First-principles data

## 3R-YCuO₂, -2% axial strain in the [11-20] direction
PBEsol results
cell volume per atom: 14.9 Å3/atom

## SrPd2In (space group P63/mmc), +1% uniaxial strain along [11-20]
r2SCAN results
cell volume per atom: 23.8 Å3/atom

## orthorhombic Au3 Ga1 Sr2 (space group Pmm2)
PET-OMAD-S (machine-learned potential) results
cell volume per atom: 24.4 Å3/atom

## tetragonal Lu1 Mg2 Y3 (space group P4/mmm)
HSE06 results
cell volume per atom: 29.4 Å3/atom